DFT results

formula & case & theory & remark & thermochemical threshold energy at 0 K [eV] \\
\hline
the gas-phase dissociative ionization e⁻ + InH(OiPr) → In(OiPr)⁺ + H + 2 e⁻ & - & ωB97M-V//ωB97X-D3(BJ) & not checked against measurements & 9.09 \\
gas-phase ion-pair formation e⁻ + BCl2(OtBu) → BCl2⁻ + OtBu⁺ (rearranged) + e⁻ & - & PBE0-D3(BJ)//ωB97X-D3(BJ) & not checked against measurements & 10.34 \\
gas-phase dissociative electron attachment e⁻ + BCl2(OtBu) → BCl2⁻ + OtBu & - & PBE0-D3(BJ)//ωB97X-D3(BJ) & not checked against measurements & 4.44 \\
the gas-phase dissociative electron attachment e⁻ + SiCl2(NH2) → SiCl(NH2) + Cl⁻ & - & CCSD(T)//ωB97X-D3(BJ) & not checked against measurements & -0.88 \\
H atom elimination from AsH$_{2}$(SiH$_{3}$) upon gas-phase electron capture to leave the AsH(SiH$_{3}$)⁻ anion & - & ωB97M-V//ωB97X-D3(BJ) & not checked against measurements & 1.36 \\
gas-phase dissociative ionization e⁻ + W(C2Me2)(CO)4 → W(CO)4 + MeC≡CMe⁺ + 2 e⁻ & C2Me2: 2-butyne & ωB97M-V//ωB97X-D3(BJ) & not checked against measurements & 11.77 \\
H atom elimination from MoHCl$_{3}$ upon gas-phase electron capture to leave the MoCl$_{3}$⁻ anion & - & B2GP-PLYP-D3(BJ)//ωB97X-D3(BJ) & not checked against measurements & -0.02 \\
the gas-phase ion-pair formation e⁻ + RuF3(OH) → RuF2(OH)⁺ + F⁻ + e⁻ & - & B2GP-PLYP-D3(BJ)//ωB97X-D3(BJ) & not checked against measurements; a ground state's spin is unsure & 9.75 \\
dissociative electron attachment to gas-phase ZrOI$_{2}$ yielding I⁻ and ZrOI & - & r2SCAN-D4//ωB97X-D3(BJ) & not checked against measurements & 0.59 \\
H atom elimination from CF$_{3}$CH$_{2}$ upon gas-phase electron capture to leave the CF$_{3}$CH⁻ anion & parent molecule: 2,2,2-trifluoroethyl radical & CCSD(T)//ωB97X-D3(BJ) & not checked against measurements & 2.81 \\
the gas-phase ion-pair formation e⁻ + AsH(SiH3) → AsH⁻ + SiH3⁺ + e⁻ & - & ωB97M-V//ωB97X-D3(BJ) & not checked against measurements & 9.55 \\
the gas-phase dissociative ionization e⁻ + Si(SiCl3)Cl → SiCl⁺ + SiCl3 + 2 e⁻ & - & CCSD(T)//ωB97X-D3(BJ) & not checked against measurements & 9.86 \\
the gas-phase dissociative ionization e⁻ + Ni(CO) → Ni + CO⁺ + 2 e⁻ & - & r2SCAN-D4//ωB97X-D3(BJ) & not checked against measurements; the double hybrid and the other functionals disagree; an electronic state is unsure & 15.86 \\
gas-phase electron-impact dissociative ionization OsI$_{2}$ + e⁻ → I⁺ + OsI + 2e⁻ & - & B2GP-PLYP-D3(BJ)//ωB97X-D3(BJ) & not checked against measurements; includes a large, rough spin-orbit shift & 13.34 \\
gas-phase ion-pair formation e⁻ + MoMeCl4 → MoCl4⁻ + CH3⁺ + e⁻ & - & CCSD(T)//ωB97X-D3(BJ) & not checked against measurements; some of this molecule's thresholds have a large triples correction & 8.02 \\
dissociative electron attachment to gas-phase ICl$_{2}$ yielding Cl⁻ and ICl & - & CCSD(T)//ωB97X-D3(BJ) & not checked against measurements & -2.74 \\
gas-phase dissociative ionization e⁻ + GaCl2(NMe2) → GaCl(NMe2)⁺ + Cl + 2 e⁻ & - & r2SCAN-D4//ωB97X-D3(BJ) & not checked against measurements & 11.63 \\
gas-phase dissociative electron attachment e⁻ + InMe → In⁻ + CH3 & - & ωB97M-V//ωB97X-D3(BJ) & not checked against measurements; an atom's spin-orbit lowering may be too small & 1.98 \\
gas-phase dissociative electron attachment e⁻ + SiHMeCl → SiHMe + Cl⁻ & - & B2GP-PLYP-D3(BJ)//ωB97X-D3(BJ) & not checked against measurements & 0.27 \\
gas-phase dissociative ionization e⁻ + BHMe2 → BMe2 + H⁺ + 2 e⁻ & - & B2GP-PLYP-D3(BJ)//ωB97X-D3(BJ) & not checked against measurements & 17.92 \\
the gas-phase dissociative electron attachment e⁻ + Te(OH)2 → Te(OH) + OH⁻ & - & PBE0-D3(BJ)//ωB97X-D3(BJ) & not checked against measurements & 1.19 \\
the gas-phase dissociative electron attachment e⁻ + V(O)H3 → VH3⁻ + O & - & r2SCAN-D4//ωB97X-D3(BJ) & not checked against measurements & 5.18 \\
dissociative electron attachment to gas-phase TiCl$_{2}$I yielding I⁻ and TiCl$_{2}$ & - & B2GP-PLYP-D3(BJ)//ωB97X-D3(BJ) & not checked against measurements & 0.16 \\
H atom elimination from WHF$_{3}$ upon gas-phase electron capture to leave the WF$_{3}$⁻ anion & - & PBE0-D3(BJ)//ωB97X-D3(BJ) & not checked against measurements & 1.66 \\